First-principles data

| Compound | Space group | Case | Method | Remark | Result |
|---|---|---|---|---|---|
| Ti₄Ru | R3̄m | - | HSE06 | doubtful: it includes the strain energy of another functional's geometry | ΔHf -0.41 eV per atom |
| CaAu | Cmcm | neutral Au vacancy, 24-atom cell, Au-rich | HSE06 | doubtful: it includes the strain energy of another functional's geometry | formation energy E_f 1.42 eV |
| Sc₄As₂PSe | P4/mmm | - | MS1 | - | average volume per atom 20.3 Å^3/atom |
| InAl₅Sb₆ | Pm | V_In⁰ center, 48-atom cell, μi = μi(pure element) | r2SCAN | doubtful | formation energy E_f 2.75 eV |
| Mn₃IrRhSe₈ | Cm | - | HSE06 | not the ground state | ΔHf -0.57 eV per atom |
| La2AgAu | Pmn21 | - | rMS-RPBEl | - | theoretical band gap Eg 0.00 eV |
| MnFeSi₂ | Fm3̄m | - | PBEsol | - | a 5.495 Å |
| MoMnGaC | P3̄m1 | - | PET-OMat-S (machine-learned potential) | - | lowest Γ-point phonon frequency excluding acoustic modes (imaginary reported as negative) 77.71 1/cm |
| Cs₂PtCl₂Br₂ | Pmm2 | Pt_Br⁰ center, cell size N_atoms = 28 | LDA | - | theoretical ε(lowest unoccupied) − ε(highest occupied) 0.021 eV |
| YIr4Ga6 | I-42m | - | rev-vdW-DF2 | - | density of states N(E) averaged over approximately EF ± 0.4 eV 0.523 states/eV per atom |
| BeTl₂SiTe₄ | I4̄2m | (100) slab, 4.2 Å slab | PBEsol | - | E_surf 0.25 J m-2 |
| cooperite (PtS) | - | Sn_S center, 1/16 substitution | r2SCAN | - | net spin magnetization integrated over the cell 1.999 Bohr magnetons; largest on-site spin moment 0.176 Bohr magnetons |
| Ga₇AlP₄As₄ | R3m | Ga_P⁰ center (site 4 of 4), 48-atom cell, μi = μi(pure element) | PET-OMat-S+D3(BJ) (machine-learned potential) | - | formation energy E_f 2.29 eV |
| CsRbCd₂Sb₂ | P4mm | Te_Sb center (site 1 of 2), 1/8 substitution | r2SCAN | - | a 5.054 Å; lattice parameter c 8.621 Å; avg. dopant–NN distance (4 neighbors) 3.173 Å; change in cell volume per atom 1.820 % |
| AuCu₂Sn₃ | R3̄ | (112̄0) slab, 10.9 Å slab | r2SCAN+SOC | - | E_vac − EF 4.43 eV |
| Nb₂WCrC₂ | P4mm | V_Cr⁰ center, 24-atom cell, μi = μi(pure element) | PBEsol | - | formation energy E_f 2.69 eV |